Simulation summary

| Formula | Space group | Case | Method | Result |
|---|---|---|---|---|
| MgO5Zn4 | I-4m2, tetragonal | - | r2SCAN | cell length a 3.228 angstrom; lattice parameter c 22.74 angstrom |
| Li2AgPd | Fm-3m | (110) surface, 8.4 Å film | PW91 | calculated energy gap 0.0 eV |
| Ga2AlNP2 | Cm | (010) surface, 3.7 Å film | PBE | mean nearest-neighbour (NN) spacing 2.003 angstrom; slab thickness between the outermost nuclei 2.757 angstrom; minimum nearest-neighbour distance 1.821 angstrom |
| HfTa2C3 | P-3m1 | - | SevenNet-0 (machine-learned potential) | shear modulus (VRH average) 131.2 GPa; Young's modulus (Voigt–Reuss–Hill average) 342.5 GPa; elastic stiffness constant C11 451.5 GPa; elastic stiffness constant C12 190.5 GPa; elastic stiffness constant C13 231.7 GPa; elastic stiffness constant C33 427.1 GPa |